Simulation summary

crystal  symmetry  theory  result
WBO4  I41/amd  HSE06 hybrid DFT  bulk modulus in HSE06 288 GPa; shear modulus in HSE06 138 GPa; Young's modulus in HSE06 358 GPa
WBeB  P63/mmc  HSE06 hybrid DFT  bulk modulus in HSE06 296 GPa; shear modulus in HSE06 240 GPa; Young's modulus in HSE06 567 GPa
YTiNbMo2O12  Cm  HSE06+D3  bulk modulus in HSE06 63 GPa; shear modulus in HSE06 40 GPa; Young's modulus in HSE06 99 GPa
Mg3(BO3)(CO3)(OH)  P-1  HSE06 hybrid DFT  bulk modulus in HSE06 73 GPa; shear modulus in HSE06 49 GPa; Young's modulus in HSE06 120 GPa; Young's modulus over density 41.3 GPa cm³/g
AlWO2Cl4  C2/m  HSE06+D3  bulk modulus in HSE06 47 GPa; shear modulus in HSE06 33 GPa; Young's modulus in HSE06 81 GPa
Cd3Se2S  Cc  HSE06+D3  bulk modulus in HSE06 60 GPa; shear modulus in HSE06 16 GPa; Young's modulus in HSE06 44 GPa; mean sound speed 1.92 km/s; shear modulus of the softest plane and direction 8.6 GPa
cobalt sesquioxide  R-3c  HSE06 hybrid DFT  bulk modulus in HSE06 286 GPa; shear modulus in HSE06 183 GPa; Young's modulus in HSE06 453 GPa
TlSbO3  P-31c  HSE06+D3  bulk modulus in HSE06 44 GPa; shear modulus in HSE06 27 GPa; Young's modulus in HSE06 66 GPa
TiGeO4  Cmmm  HSE06 hybrid DFT  bulk modulus in HSE06 245 GPa; shear modulus in HSE06 138 GPa; Young's modulus in HSE06 349 GPa
LuAlB2O6  C2/c  HSE06 hybrid DFT  bulk modulus in HSE06 230 GPa; shear modulus in HSE06 151 GPa; Young's modulus in HSE06 373 GPa
Zn4O2NF  I-4  HSE06 hybrid DFT  bulk modulus in HSE06 119 GPa; shear modulus in HSE06 39 GPa; Young's modulus in HSE06 104 GPa